niobium trialuminide (I4/mmm), D0_22 structure, 0.2 at.% excess Al by r2SCAN + transition-state theory with r2SCAN vibrations (remark: this method missed its lab check on diffusion in compounds; leaves out a mechanism that could be faster; a lower path may exist) => E$_{a}$ of Al net-transport diffusivity (not tracer) at 300 °C, ⊥ c 3.75 eV, log10 D of Al (D in cm²/s, net transport, not tracer) at 100 °C, perpendicular to the c axis -50.6, log10 D of Al (D in cm²/s, net transport, not tracer) at 300 °C, perpendicular to the c axis -32.9, log10 D of Al (D in cm²/s, net transport, not tracer) at 400 °C, perpendicular to the c axis -28.0, D$_{0}$ of Al for net transport (not tracer), ⟂ c 1 cm²/s, activation volume for net-transport (non-tracer) diffusion of Al in the basal plane 1.22 atomic volumes
PdAl (P213), 0.2 at.% excess Pd by PBEsol + transition-state theory with r2SCAN vibrations (remark: the same calculation in r2SCAN missed its lab check on diffusion in compounds) => diffusion activation energy Q of Al for net transport, not tracer diffusion, at 300 °C 2.17 eV, log₁₀ of the Al diffusivity for net mass transport (not the tracer diffusivity) in cm²/s at 100 °C -31.9, log₁₀ of the Al diffusivity for net mass transport (not the tracer diffusivity) in cm²/s at 300 °C -21.7, log₁₀ of the Al diffusivity for net mass transport (not the tracer diffusivity) in cm²/s at 400 °C -18.9
HfAl (Cmcm), 0.2 at.% excess Al by r2SCAN + transition-state theory with r2SCAN vibrations (remark: this method missed its lab check on diffusion in compounds; a lower path may exist) => activation energy for net-transport (not tracer) diffusion of Al along the b axis at 300 °C 4.22 eV, log10 of the mass-transport (non-tracer) diffusion coefficient of Al along the b axis in cm²/s at 100 °C -58.1, log10 of the mass-transport (non-tracer) diffusion coefficient of Al along the b axis in cm²/s at 300 °C -38.2, log10 of the mass-transport (non-tracer) diffusion coefficient of Al along the b axis in cm²/s at 400 °C -32.7, pre-exponential D$_{0}$ for net mass transport of Al along [010], non-tracer 0.09 cm²/s, activation volume for net-transport (non-tracer) diffusion of Al along the b axis 0.37 atomic volumes
Cu$_{3}$Al (Pmmn), 0.2 at.% off stoichiometry on the Al-rich side, lattice constants a < b by PBEsol + transition-state theory with r2SCAN vibrations (remark: the same calculation in r2SCAN missed its lab check on diffusion in compounds; leaves out a mechanism that could be faster; a lower path may exist) => activation energy for net-transport (not tracer) diffusion of Al along the b axis at 300 °C 1.68 eV, log10 of the mass-transport (non-tracer) diffusion coefficient of Al along the b axis in cm²/s at 100 °C -27.1, log10 of the mass-transport (non-tracer) diffusion coefficient of Al along the b axis in cm²/s at 300 °C -19.2, log10 of the mass-transport (non-tracer) diffusion coefficient of Al along the b axis in cm²/s at 400 °C -16.9
titanium trialuminide (I4/mmm), D0_22 structure, 0.2 at.% excess Al by RPBE + transition-state theory with r2SCAN vibrations (remark: the same calculation in r2SCAN missed its lab check on diffusion in compounds; a lower path may exist) => Arrhenius activation energy of the c-axis mass-transport diffusion coefficient of Al (not the tracer coefficient) at 300 °C 3.28 eV, log10 of the mass-transport (non-tracer) diffusion coefficient of Al along the c axis in cm²/s at 100 °C -44.8, log10 of the mass-transport (non-tracer) diffusion coefficient of Al along the c axis in cm²/s at 300 °C -29.4, log10 of the mass-transport (non-tracer) diffusion coefficient of Al along the c axis in cm²/s at 400 °C -25.1
vanadium trialuminide (I4/mmm), D0_22 structure, 0.2 at.% excess Al by r2SCAN + transition-state theory with r2SCAN vibrations (remark: this method missed its lab check on diffusion in compounds; a lower path may exist) => Arrhenius activation energy of the c-axis mass-transport diffusion coefficient of Al (not the tracer coefficient) at 300 °C 3.67 eV, log10 of the mass-transport (non-tracer) diffusion coefficient of Al along the c axis in cm²/s at 100 °C -49.2, log10 of the mass-transport (non-tracer) diffusion coefficient of Al along the c axis in cm²/s at 300 °C -31.9, log10 of the mass-transport (non-tracer) diffusion coefficient of Al along the c axis in cm²/s at 400 °C -27.1, D$_{0}$ of Al for net transport (not tracer), ∥ c 3 cm²/s, activation volume for net-transport (non-tracer) diffusion of Al along the c axis 1.33 atomic volumes
AuAl (P2$_{1}$/m), 0.2 at.% Al-rich, unit cell with β = 92° by r2SCAN + transition-state theory with r2SCAN vibrations (remark: this method missed its lab check on diffusion in compounds; a lower path may exist) => Arrhenius activation energy at 300 °C of the net-transport (not tracer) diffusivity of Al (across (100)) 2.01 eV, log10 of the net-transport (not tracer) diffusivity of Al in cm²/s at 100 °C (across (100)) -25.4, log10 of the net-transport (not tracer) diffusivity of Al in cm²/s at 300 °C (across (100)) -17.5, log10 of the net-transport (not tracer) diffusivity of Al in cm²/s at 400 °C (across (100)) -14.8, Al diffusivity prefactor across (100) (net transport, not tracer) 2 cm²/s, activation volume of the net-transport (not tracer) diffusivity of Al (across (100)) 0.79 atomic volumes
Ru$_{2}$Al$_{3}$ (I4/mmm), 0.2 at% Al above stoichiometry by PBEsol + transition-state theory with r2SCAN vibrations (remark: the same calculation in r2SCAN missed its lab check on diffusion in compounds; uses lower magnetic states in which it wasn't relaxed; a lower path may exist) => E$_{a}$ of Al net-transport diffusivity (not tracer) at 300 °C, ⊥ c 3.10 eV, log10 D of Al (D in cm²/s, net transport, not tracer) at 100 °C, perpendicular to the c axis -47.0, log10 D of Al (D in cm²/s, net transport, not tracer) at 300 °C, perpendicular to the c axis -32.7, log10 D of Al (D in cm²/s, net transport, not tracer) at 400 °C, perpendicular to the c axis -28.5
nickel monoaluminide (Pm-3m), 0.2 at% Ni above stoichiometry by RPBE + transition-state theory with r2SCAN vibrations (remark: the same calculation in r2SCAN missed its lab check on diffusion in compounds; a lower path may exist) => diffusion activation energy Q of Al for net transport, not tracer diffusion, at 300 °C 2.55 eV, log₁₀ of the Al diffusivity for net mass transport (not the tracer diffusivity) in cm²/s at 100 °C -36.5, log₁₀ of the Al diffusivity for net mass transport (not the tracer diffusivity) in cm²/s at 300 °C -24.5, log₁₀ of the Al diffusivity for net mass transport (not the tracer diffusivity) in cm²/s at 400 °C -21.1
CuAl2 (I4/mcm), 0.2 at.% excess Al by r2SCAN + transition-state theory with r2SCAN vibrations (remark: this method missed its lab check on diffusion in compounds; a lower path may exist) => Arrhenius activation energy of the c-axis mass-transport diffusion coefficient of Al (not the tracer coefficient) at 300 °C 1.27 eV, log10 of the mass-transport (non-tracer) diffusion coefficient of Al along the c axis in cm²/s at 100 °C -21.8, log10 of the mass-transport (non-tracer) diffusion coefficient of Al along the c axis in cm²/s at 300 °C -15.9, log10 of the mass-transport (non-tracer) diffusion coefficient of Al along the c axis in cm²/s at 400 °C -14.2, D$_{0}$ of Al for net transport (not tracer), ∥ c 2e-05 cm²/s, activation volume for net-transport (non-tracer) diffusion of Al along the c axis 0.34 atomic volumes
Ni$_{5}$Al$_{3}$ (Cmmm), 0.2 at.% off stoichiometry on the Al-rich side, lattice constants a < b by r2SCAN + transition-state theory with r2SCAN vibrations (remark: this method missed its lab check on diffusion in compounds; a lower path may exist) => activation energy for net-transport (not tracer) diffusion of Al along the b axis at 300 °C 3.21 eV, log10 of the mass-transport (non-tracer) diffusion coefficient of Al along the b axis in cm²/s at 100 °C -46.4, log10 of the mass-transport (non-tracer) diffusion coefficient of Al along the b axis in cm²/s at 300 °C -31.3, log10 of the mass-transport (non-tracer) diffusion coefficient of Al along the b axis in cm²/s at 400 °C -27.0, pre-exponential D$_{0}$ for net mass transport of Al along [010], non-tracer 0.0009 cm²/s, activation volume for net-transport (non-tracer) diffusion of Al along the b axis 0.91 atomic volumes
Al$_{4}$Ca (I4/mmm), 0.2 at% Ca above stoichiometry by PBEsol + transition-state theory with r2SCAN vibrations (remark: the same calculation in r2SCAN missed its lab check on diffusion in compounds; a lower path may exist) => Arrhenius activation energy of the c-axis mass-transport diffusion coefficient of Al (not the tracer coefficient) at 300 °C 0.27 eV, log10 of the mass-transport (non-tracer) diffusion coefficient of Al along the c axis in cm²/s at 100 °C -7.4, log10 of the mass-transport (non-tracer) diffusion coefficient of Al along the c axis in cm²/s at 300 °C -6.1, log10 of the mass-transport (non-tracer) diffusion coefficient of Al along the c axis in cm²/s at 400 °C -5.7